Simulation summary

Within HSE06 (partly with r2SCAN force constants) + T-matrix and Boltzmann transport, Mn on the Sn site (MnSn) in rutile tin dioxide in P42/mnm (charge state 0, 3 unpaired spins, isotropic average) (remark: the same calculation in r2SCAN missed its lab check; leaves out scattering by the defect's spin or reorientation) is found to have a phonon thermal conductivity at 300 K and a defect density of 1 × 10¹⁷ cm⁻³ of 47.7 W m⁻¹ K⁻¹, a κL at 300 K with 1 × 10¹⁸ defects/cm³ of 47.6 W m⁻¹ K⁻¹, a κ_lat(300 K) at a defect concentration of 1×10¹⁹ cm⁻³ of 46.9 W m⁻¹ K⁻¹, a lattice heat conductivity for 1 × 10²⁰ defects per cubic centimetre at 300 K of 41.5 W m⁻¹ K⁻¹ and a κ_lat(300 K) at a defect concentration of 1×10²¹ cm⁻³ of 25.1 W m⁻¹ K⁻¹. The nearest metal to an H on metal at an O vacancy holding one H (charge -1; with two electrons trapped on metals) in amorphous Ga-Zn oxide (Ga:Zn = 1:1) was studied in HSE06 ΔSCF on r2SCAN geometries (remark: not checked against measurements; a learned potential made the glass; some sites may ionize in a larger cell; some sites include a lasting rearrangement of the glass), where its 1σ width of the Ga 2p core-level shift (CLS) distribution for the 11 sites where that species is Ga equals 0.33 eV. Within r2SCAN on PBEsol geometries, randomly placed Al atoms on Si sites in NiSi in Pnma (6.2 per 100 lattice sites, or 12% of the Si sites) is found to have an approximate percentage of the projected density of states at EF on Ni atoms of 82 %, an approximate percentage of the projected density of states at EF on Si atoms of 17 % and an approximate percentage of the projected density of states at EF on Al atoms of 1 %. A surface Ir atom (bonded to 9 Ir, and to Mo of the adsorbate; 1.3 Å below the adsorbate-free surface's top heavy atom) beside reacted MoCl5 (split into Cl4Mo (on Ir and O) and Cl (on Ir)) on 0.25 ML O(fcc)/Ir(111)-(2×2) (adsorbate coverage of 0.98 per nm²) was studied in r2SCAN on r2SCAN+rVV10 geometries (remark: other products may be lower), where its Q_Bader of Ir (ground state) equals -0.16 e and its Bader charge of Ir with the core hole (hole charge included) equals -0.31 e. Within r2SCAN+rVV10//rev-vdW-DF2, the Ru(0001) surface step (CH3)3CNH2(a) → CH3C(CH2)(CH3)NH2(a) + H(a) (1.9 MeCp/nm² preadsorbed) (cell cross-section 1.59 nm^2) (remark: the same calculation in rev-vdW-DF2 missed its lab check on clean surfaces' barriers; the clean surface's cell may differ in width) is found to have a difference in gas-referenced transition-state energy between the covered and clean surfaces (covered − clean) of 0.53 eV. An O atom (bonded to 1 In, 1 Ga and 2 Zn; 3.59 Å from the defect) at interstitial H (charge -1; as a hydroxyl; nearest metals Zn at 2.4 Å, Ga at 2.4 Å, In at 2.7 Å, Zn at 2.8 Å and Zn at 2.8 Å) in a-In–Ga–Zn–O with cation ratio In:Ga:Zn = 1:3:2 was studied in r2SCAN meta-GGA (remark: not checked against measurements; a learned potential made the glass; metals trap two of the electrons, and in HSE06 such forms are almost never as stable as charge +1; without the cell's charged background, about 0.2 eV higher per unit of positive charge; with the core hole its sign may differ), where its initial-state O 1s core-level binding energy shift relative to the O average in the defect-free film equals -0.09 eV and its O 1s BE shift (initial state only, same atom, defective minus pristine) equals -0.09 eV. Within RPBE on r2SCAN geometries, vacancy-assisted Ta migration in niobium trialuminide (NbAl3) in I4/mmm (occupying the Al lattice site, associated with a missing Al atom) (remark: not checked against measurements; an upper bound; activation energies built on it missed their lab check) is found to have a barrier to migration parallel to the (001) plane of 1.22 eV, an upper bound on the migration barrier for three-dimensional diffusion of 1.69 eV and a highest transition-state energy among the impurity hops, referenced to the ground-state impurity–vacancy complex of 1.05 eV. Within r2SCAN+rVV10, the etch reaction Ni(s) + Htfac(g) → Ni(tfac)(g) + 0.5 H2(g) (tfac = trifluoroacetylacetonate) of crystalline Ni in Fm-3m is found to have an energy of the overall reaction per atom removed of 2.50 eV. a CuInP2S6-type AgLaP2S6 monolayer (paraelectric phase, on the ferroelectric lattice) was studied in r2SCAN+rVV10 (remark: not checked against measurements), where its E_rel (reference: polar phase) equals 120.38 meV per 10-atom cell. Within rev-vdW-DF2, Re_6 supported on hydroxylated α-Al2O3 (0001) with 15.3 bridging OH/nm² (best structure from the search, no reaction with the substrate) (remark: the same calculation in r2SCAN+rVV10 missed its lab check; rests on an intact structure that is metastable against reacting with the surface) is found to have an average adatom–adatom binding energy per atom of the cluster, isolated-adatom reference (positive = attractive) of 4.25 eV, an energy cost of splitting off one atom as an isolated adatom of 6.49 eV, a formation energy per atom relative to the bulk metal of 3.23 eV, an energy released per atom on forming the adsorbed cluster from free gas-phase atoms (positive if exothermic) of 4.85 eV, a fragmentation energy into adsorbed clusters of 4 and 2 atoms of 7.30 eV and a fragmentation energy into adsorbed clusters of 3 and 3 atoms of 7.96 eV. The reaction H* + H* → H2(g) (recombinative desorption) at neighbouring atoms of two dimers in one row (Ge-H and Si-H) on H-terminated Ge(001)-(2×1) (periodic surface cell, 2.56 nm²) was studied in transition-state theory on HSE06-D3(BJ)//r2SCAN+rVV10 with a ωB97M-V cluster correction (remark: r2SCAN+rVV10 missed its lab check on barriers), where its decadic logarithm of the kinetic constant for passing over the barrier, k in s⁻¹, at 300 °C equals -8.5, its decadic logarithm of the kinetic constant for passing over the barrier, k in s⁻¹, at 400 °C equals -5.2 and its decadic logarithm of the kinetic constant for passing over the barrier, k in s⁻¹, at 500 °C equals -2.8. Within HSE06 hybrid DFT, a vacancy–H defect pair (V_Zn–H_i) in zinc blende ZnSe in F-43m (lowest-energy configuration for each charge state) (remark: not checked against measurements) is found to have a change in charged-state formation energy at EF = VBM, q = -1, hydrostatic ΔV/V = -1.5% of -40 meV, a change in charged-state formation energy at EF = VBM, q = -1, hydrostatic ΔV/V = +1.5% of 27 meV, a formation energy relative to the unstrained crystal at -2% biaxial strain in the (001) plane, most stable orientation, defect charge -1, Fermi energy at the valence band edge of -119 meV, a formation energy relative to the unstrained crystal at +2% biaxial strain in the (001) plane, most stable orientation, defect charge -1, Fermi energy at the valence band edge of -80 meV, a change in defect formation energy at -1% strain under uniaxial stress along [110] for charge state -1, most favorable orientation, Fermi level at the VBM of -63 meV and a change in defect formation energy at +1% strain under uniaxial stress along [110] for charge state -1, most favorable orientation, Fermi level at the VBM of -24 meV. Within r2SCAN meta-GGA, an O atom (neighbours Ga at 1.89 Å (which has 3 O), Ga at 1.89 Å (5 O), Zn at 1.96 Å (4 O); 3.18 Å from the defect) at an O vacancy (charge 0; the missing O was bonded to 2 Ga and 1 Zn; nearest metals Zn at 1.5 Å, Ga at 1.9 Å, Ga at 2.4 Å, Ga at 2.9 Å and Zn at 3.2 Å) in a-GaZnO (Ga:Zn = 1:2) (remark: not checked against measurements; a learned potential made the glass; includes a lasting rearrangement of the glass; with the core hole its sign may differ) is found to have an initial-state O 1s core-level binding energy shift relative to the O average in the defect-free film of -0.57 eV and an O 1s BE shift (initial state only, same atom, defective minus pristine) of -0.84 eV. Within HISS, interstitial O2 in a-InGaZnO with In:Ga:Zn = 5:1:3 (remark: a learned potential made the glass; not checked against measurements, and a related check on crystals missed) is found to have a std. dev. of the (0/-1) CTL over sites bordering voids of 0.45 eV. Within r2SCAN meta-GGA, Na on the Ga site (NaGa) in zinc blende gallium arsenide (net spin moment: 0 μB for charge 0, 1 μB for charge -1) (remark: the spin is unsure; may be a broken-symmetry spin state; depends on the cell's size; this method missed its lab check) is found to have an acceptor ionization energy (0/1−) of 0.11 eV and an E_CBM - E(0/1−) of 0.85 eV. Within ωB97X-D3(BJ), AlCl3 + SiH2Cl2 → Al(SiHCl2)Cl2 + HCl (silylation, gas phase) is found to have a ΔS of reaction at 1 bar and 298 K of 1.6 J/(mol K). An Al–B defect pair (AlMg–BMg) in rock salt magnesium oxide (charge +1, Cs symmetry, local vibrational mode: the highest of 3) was studied in r2SCAN meta-GGA (remark: its lab check passed, but had no case like this), where its harmonic wavenumber ν̃ equals 774 cm⁻¹ and its harmonic wavenumber ν̃ after ¹¹B → ¹⁰B isotope substitution of the defect boron atom equals 800 cm⁻¹. Within LAK on r2SCAN geometries, Zn2SnO4 (P4122) doped with 3.1×10^21 cm^-3 Ce on Zn sites (12.5% substitution) (charge-neutral periodic doping, site bonded to 4 oxygen atoms, cell fixed to the undoped r2SCAN lattice, no spin-orbit interaction) (remark: not checked against measurements) is found to have a spectral weight of the unfolded band at the Fermi surface of 77 %, a projection of the band onto Ce atoms at the Fermi surface of 11 % and a host band weight on the substitution site before doping (at the Fermi surface) of 3.6 %. Rh on the Ti site (RhTi) in antiferrodistortive STO (net spin moment: 3 μB for charge +2, 2 μB for charge +1) was studied in r2SCAN meta-GGA (remark: the carrier changes its orbital on the way; depends on the cell's size; may include a distortion of the host itself; such barriers missed their lab check, and real ones can be far lower), where its classical hole-capture energy barrier from the crossing of the configuration-coordinate curves, initial charge +1 equals 0.05 eV. W on the Al site (WAl) in ordered Ga0.25Al0.75P in P-43m (ordered alloy) was studied in HSE06 hybrid DFT (remark: spin-orbit coupling matters here, and is left out; less sure for a partly filled d or f shell; a charge may not be stable), where its E(2+/1+) - E_VBM equals 0.02 eV and its E_CBM - E(2+/1+) equals 2.28 eV. Within rev-vdW-DF2//r2SCAN+rVV10, the etch step *TaOF + *F → TaOF2(g) (the Ta is an adatom, and takes F from the terrace) on Ta(110) with a terrace F density of 7.3 per nm² (1.23 nm^2 surface supercell) (remark: not checked against measurements; its electronic state is in doubt; the open-shell product is less sure) is found to have an E_rxn to the isolated products of 4.30 eV. Within HSE06 on r2SCAN geometries, an O atom (bonded to 3 Ga; 3.95 Å from the defect) at interstitial H (charge -1; as H on metal; nearest metals Ga at 1.7 Å, Zn at 1.8 Å, Ga at 2.2 Å, Zn at 3.0 Å and Ga at 3.1 Å) in a-GaZnO (Ga:Zn = 2:1) (remark: such values missed their lab check; a learned potential made the glass; usually not the lowest form at this charge) is found to have a C_Q(¹⁷O) of 3.81 MHz. Within rev-vdW-DF2//r2SCAN+rVV10, the reaction O-Cu(hfac)* + N2H4 → O-Cu(NHNH2)* + Hhfac (co-reactant's ligand exchange; following O-H* + Cu(hfac)2 → O-Cu(hfac)* + Hhfac; the grafted Cu is bonded to one O of the surface) on low-cristobalite SiO2(101) with 4.9 single silanol groups per square nanometre (periodic surface cell, 1.63 nm²) (remark: r2SCAN+rVV10 missed its lab check on barriers) is found to have an activation barrier relative to the adsorbed state of 1.28 eV, a transition state energy with respect to the isolated reactants of -0.17 eV, an activation energy of the reverse reaction starting from the adsorbed products of 0.09 eV and an effective energy barrier including the desorption step (largest climb from any state to any later state) of 1.38 eV. An F atom (bonded to C, and to Ti of the surface; one of 2 alike) of intact adsorbed CF2 on bare TiN(100) (coverage 0.86 per nm²) was studied in PBEsol ΔSCF on r2SCAN+rVV10 geometries (remark: its lab check passed, but had no case like this), where its F 1s BE (vs. EF, one-point calibration to experiment) equals 686.34 eV. gaseous SrH2 (name: strontium dihydride) was studied in G0W0@ωB97X-D3(BJ)//ωB97X-D3(BJ), where its negative of the energy of occupied level 1 relative to vacuum, counted from the highest, degenerate levels grouped equals 7.6 eV. Within LAK + defect scattering theory, a N–vacancy defect pair (N_i–V_Si) in titanium disilicide (TiSi2) in Cmcm (vacancy on the 4c Si site whose nearest neighbor is Si at 2.51 Å, in a hole beside the vacant site) (remark: not checked against measurements) is found to have an isotropic average of the dilute-limit defect resistivity per at.% of 75.5 μΩ cm per at.%. (In, Gd)-codoped w-AlN with In on 8.33% and Gd on 8.33% of cation sites (fully relaxed, single Al40In4Gd4N48 SQS) was studied in DFT-LDA (remark: not checked against measurements), where its a-axis lattice constant equals 3.180 angstrom and its c-axis lattice parameter equals 5.070 angstrom. A Cl atom (bonded to Mo; one of 2 alike) of intact adsorbed MoO2Cl2 on AlN(0001) with 3/4 ML of F (1 ML = one per top-layer Al atom) (adsorbate coverage of 1.00 per nm²) was studied in r2SCAN ΔSCF on r2SCAN+rVV10 geometries (remark: its lab check passed, but had no case like this; the slab has an unscreened polarization field; the slab's own field lowers the top's lines by roughly 0.55 eV against the substrate's; a bond of the surface opens; less sure, as electrons probably drifted into a level that the hole pulls down), where its Cl 2p3/2 core-level binding energy (CLBE, from the surface's pre-adsorption vacuum level, aligned to one measured peak) equals 205.87 eV. Within r2SCAN with semicore states, an In atom (bonded to 5 O at 2.08 to 2.16 Å) in a-In–Ga–Zn–O with cation ratio In:Ga:Zn = 3:1:1 (pristine, quenched model 8) (remark: such values missed their lab check, which had only other elements; a learned potential made the glass) is found to have a quadrupole coupling constant C_Q of ¹¹⁵In of 234 MHz. gaseous LaCl2(OSiMe3) (name: dichloro(trimethylsiloxo)lanthanum) was studied in ωB97X-D3(BJ), where its zero-point energy EZP equals 3.189 eV. a shorted capacitor of tetragonal (P4mm) BaTiO3 (001) on SrO-ended SrRuO3(001) and under Ir(001) (17 cation planes ending in TiO2, cubic perovskite SrRuO3 and fcc Ir electrodes coherently matched to the film, abrupt single-domain model, P pointing from the top interface toward the bottom) was studied in PBEsol with a finer k-mesh on r2SCAN+rVV10 geometries (remark: the same calculation in HSE06 missed its lab check; sensitive to spin; a band edge is near the Fermi level in r2SCAN+rVV10, so carriers may spill into the film), where its n-type SBH (polarization away from the interface) equals 0.28 eV, its φBn at the interface where P points from the film into the electrode equals 0.02 eV, its hole barrier Φh at the interface with negative bound polarization charge equals 1.54 eV and its p-type Schottky barrier with polarisation pointing towards the interface equals 1.80 eV. A Ru interstitial defect (Ru_i) in wurtzite gallium nitride (charge +1, spin 1/2, about Cs symmetry, nucleus: Ga with 4 N at 1.90 to 1.94 Å, 4.2 Å from the atom with the most spin) was studied in HSE06 hybrid DFT (remark: this charge is never the stable one; the isotropic part lacks core polarization), where its gallium-69 contact hyperfine constant equals 209 MHz and its dipolar hyperfine coupling T(⁶⁹Ga) (A∥ = A_iso + 2T) equals 10.9 MHz.